Computed values

r²SCAN predicts that the H-O interstitial pair in cubic Nb (niobium) (Im-3m) (108-site supercell, 3.74 Å apart, sharing 1 host neighbour, H beside 4 Nb, O beside 6 Nb) has a change in relaxation volume upon pair formation of -0.1 Å^3, a largest displacement among the host lattice atoms of 0.41 Å, a net Bader charge of hydrogen of -0.68 e, a shortest hydrogen-niobium distance of 1.90 Å, a net Bader charge of oxygen of -1.38 e and a shortest oxygen-niobium distance of 2.06 Å.
r²SCAN gives the Co-P complex formed by replacing two Cu atoms with one Co and one P in cubic Cu (copper) (Fm-3m) (108-site supercell, 4.38 Å apart, on lattice sites 4.37 Å apart, sharing 2 host neighbours) a change in relaxation volume upon pair formation of -0.1 Å^3, a largest displacement among the host lattice atoms of 0.03 Å, a net Bader charge of cobalt of 0.20 e, a shortest cobalt-copper distance of 2.53 Å, a displacement of Co from the ideal lattice site of 0.00 Å and a net Bader charge of phosphorus of -0.57 e.